Formula; Space group; Case; Functional; Remark; Highest zone-center phonon frequency [cm-1]
ilmenite-type zinc metatitanate; R-3, No. 148; +1.2% isotropic strain within the (0001) plane; r²SCAN+D3(BJ)-ATM; without LO-TO splitting; 694
ScCu4Au; F-43m; -; PBEsol; without LO-TO splitting; 334
LaCoGa5; P4/mmm, No. 123; -; vdW-DF2; without LO-TO splitting; 193
Pt2CoAl3; P4/mmm, No. 123; under uniaxial strain of +1.5% in the [110] direction, other dimensions fixed; PET-OMAD-S (machine-learned potential); without LO-TO splitting; 337
CaReF6; R-3, No. 148; -; PBEsol; without LO-TO splitting; 658
WTi4; C2/m, No. 12; -; EAM (force field); without LO-TO splitting; 297
Ga3In2P4Sb; Imm2; on the lattice of Ga3In2As4Sb; PBEsol; without LO-TO splitting; 313
Al5N4As; I-4m2, No. 119; -; PET-OMAD-S (machine-learned potential); without LO-TO splitting; 727